[r2SCAN+rVV10] trigonal Ti6GeSi2 (P31m), Mg_Ti defect (11-fold site), 1 in every 18 substituted: electronic DOS in a window of about ±0.4 eV centered on the Fermi energy = 0.663 states/eV per atom
[DFT-LDA] orthorhombic LaPSe (Pnma): calculated band gap = 0.0 eV
[SCAN+rVV10] triclinic ordered Hf0.5ZrTi0.5MoO6 (P1) (remark: doubtful: it includes the strain energy of another functional's geometry): mixing energy relative to ZrTiMoO6 and HfZrMoO6 in the Cm structure = -1.193 meV/atom
[DFT-LDA] tetragonal Rh-Ni-Al compound Rh2NiAl3 (P4/mmm), V_Al⁰ defect (14-fold site), 24-atom supercell, referenced to the pure elements (remark: doubtful: it includes the strain energy of another functional's geometry): ΔEf = 2.8 eV
[DFT-LDA] monoclinic TiSnNbS6 (titanium tin niobium sulfide) (Cm), Bi_Sn defect, dopant: Bi, 25%: electronic DOS in a window of about ±0.4 eV centered on the Fermi energy = 0.330 states/eV per atom
[HSE] tetragonal Mg-Zn compound Mg5Zn4 (100) (I4/mmm), 8.7 Å thick layer: work function Φ = 3.4 eV
[WC] tetragonal NiBiO4 (nickel bismuth oxide) (I41md), (110)-oriented surface, 4.7 Å thick layer: calculated band gap = 0.3 eV
[r²SCAN] triclinic Y21Se12Cl2 (P-1), intermediate pair configuration: electronic DOS in a window of about ±0.4 eV centered on the Fermi energy = 0.673 states/eV per atom, E_int of the pair (< 0 for attraction) = 0.084 eV
[r²SCAN] Fe4Co4PtNi (P4mm), Mo substituting for Fe (site 1 of 4), 1 in 16: cell length a = 2.861 Å, c lattice constant = 14.51 Å, ⟨dNN⟩ (dopant site, 8-fold coordination) = 2.510 Å, per-atom volume change ΔV/V0 = 1.174 %
[HSE06+D3(BJ)] triclinic NbMoS3Se (P1), I_Se defect, 1 in every 6 substituted: electronic DOS in a window of about ±0.4 eV centered on the Fermi energy = 0.321 states/eV per atom
[HSE] tetragonal Ca-Sc-Sn compound CaScSn6 (P4/mmm), Hf_Sc defect, 1 in every 4 substituted: substitution energy = 1.2 eV
[revM11] AgZn3GaS5 (P1), B substituting for Zn (site 1 of 6), 1 in 12: total magnetization of the cell = 0.999 μ_B, largest on-site spin moment = 0.336 μ_B
[HSE] tetragonal Co-Zn-Al compound Co2ZnAl3 (110) (P4/mmm), 6.1 Å thick layer (remark: doubtful: it includes the strain energy of another functional's geometry): surface energy γ = 1.3 J m-2
[HSE] triclinic RbCdGeAs2 (001) (P-1), 12.2 Å thick layer: calculated band gap = 1.6 eV
[r²SCAN] tetragonal CuO (copper oxide) (P42/mmc), Te_Cu defect, 1 in every 16 substituted: electronic DOS in a window of about ±0.4 eV centered on the Fermi energy = 0.589 states/eV per atom
[BEEF-vdW] orthorhombic NiSnSb (nickel tin antimonide) (Pmn21), Pd_Ni defect, 1 in every 8 substituted: electronic DOS in a window of about ±0.4 eV centered on the Fermi energy = 0.415 states/eV per atom
[GGA-PBEsol] RbMg2Hg2As3 (Pmmm): mean atomic volume = 26 Å3/atom
[HSE] monoclinic BeCdZn2S4 (beryllium cadmium zinc sulfide) (Cm), Se_S defect (site 1 of 8), 1 in every 16 substituted (remark: doubtful: it includes the strain energy of another functional's geometry): substitution energy = 0.3 eV
[r²SCAN] monoclinic InGa4NAs4 (010) (Cm), 5.9 Å thick layer: E_vac − E_CBM = 4.4 eV
[r²SCAN] tetragonal GeSe2 (P41212): mean atomic volume = 28 Å3/atom
[DFT-LDA] Ag4Al (I4/m), (110) surface, 4.5 Å film: calculated band gap = 0.0 eV
[r2SCAN+D3(BJ)-ATM] rhombohedral Hf4O (hafnium oxide) (R-3), H_i⁰ defect, supercell of 30 atoms: calculated electronic gap between occupied and empty levels = 0.000 eV
[BLYP] orthorhombic Ag-Zn-Ga compound Ag7Zn2Ga2 (010) (Imm2), 11.7 Å thick layer (remark: doubtful: it includes the strain energy of another functional's geometry): surface energy γ = 0.4 J m-2
[GGA-PBEsol] monoclinic ordered In0.125Ga0.875P0.125Sb0.875 (Cm), V_Ga⁰ defect (site 7 of 7), 32-atom supercell, referenced to the pure elements (remark: doubtful: it relaxed to a cell whose proportions differ from the given one's by over 8%): ΔEf = 1.8 eV
[HSE] Sr2Pd4PAs3 (P-4m2), neutral As vacancy (4-fold site), 40-atom cell: electronic DOS in a window of about ±0.4 eV centered on the Fermi energy = 0.410 states/eV per atom
[HSE] tetragonal MnNi14As (manganese nickel arsenide) (P4/mmm): largest on-site spin moment = 3.953 μ_B
[GGA-PBEsol] La5P4Sb (C2/m): Debye temperature (elastic) = 295.6 K
[r2SCAN+rVV10] monoclinic NaH3Co2Mo2O10 (C2/m), Ga_Co defect, 1 in every 4 substituted: substitution energy = -1.0 eV
[SCAN] cubic Ra2ZrSnO6 (radium zirconium tin oxide) (Fm-3m), Rb_Ra defect, 1 in every 8 substituted (remark: doubtful: it includes the strain energy of another functional's geometry): substitution energy = 4.5 eV
[r2SCAN+SOC] NbAu2 (P6/mmm): electronic DOS in a window of about ±0.4 eV centered on the Fermi energy = 0.344 states/eV per atom
[r²SCAN] θ-TaN (P-6m2), Pd substituting for Ta, 5.56% Pd: cell length a = 2.945 Å, c lattice constant = 2.875 Å, ⟨dNN⟩ (dopant site, 6-fold coordination) = 2.384 Å, per-atom volume change ΔV/V0 = 0.306 %
[vdW-DF2] tetragonal Mn-Fe-Co compound Mn2Fe2Co (I4/mmm), B_i⁰ defect, 25-atom supercell, referenced to the pure elements (remark: doubtful: it includes the strain energy of another functional's geometry): ΔEf = 1.9 eV